Computed values

PBEsol predicts that Ge2 Pt1 Zr1 (P4/nmm) (in the ZrCoGe2 lattice) has a basal-plane resistivity due to electron-phonon scattering at 300 K of 17.63 micro-ohm cm, a phonon resistivity ρph parallel to c at T = 300 K of 31.77 micro-ohm cm, an electron-phonon coupling parameter of 0.482 and an electron mean free path at 300 K of 7.580 nm.
HSE06+D3 predicts that ordered HfS1.5Se0.5 (Pm) (-2.25% (100) biaxial strain) has a calculated band gap of 1.17 eV.
r2SCAN predicts that Al1 Mg1 N1 S1 (P4/mmm) has a lowest zone-centre optic mode frequency (negative when imaginary) of -302.9 cm-1.
RPA@r²SCAN predicts that Cs2KRbAu2P2 (Pm) has an alloy formation enthalpy from the P21/m parent compounds CsRbAuP and CsKAuP of -2.058 meV/atom.
PBEsol predicts that Fe3GaPb2 (P6/mmm) has an elastic tensor component C33 of 196.0 GPa, an elastic tensor component C44 of 37.20 GPa, a maximum zone-centre vibrational frequency of the computational cell of 235.7 cm-1, a maximum spin magnetic moment on a single atom of 2.049 Bohr magnetons, a Poisson's ratio (Voigt–Reuss–Hill average) of 0.309 and a polycrystalline longitudinal elastic wave velocity vl of 4.060 km s⁻¹.
r2SCAN gives Ca1 F6 Ni1 (R-3) (+4.5% [1-100] uniaxial strain, lateral dimensions fixed) a strain-induced change in total energy of 3.509 meV/atom and a uniaxial stress σ (positive in tension) of 1.842 GPa.
PBEsol gives Cr1 Ni4 Pd1 (F-43m) (remark: not the ground state) an atomic volume of 11.5 Å^3/atom.
rMS-RPBEl gives F6 In1 Na1 Sr1 (P312) (at a pressure of 10 GPa) an atomic volume of 14.5 Å^3/atom.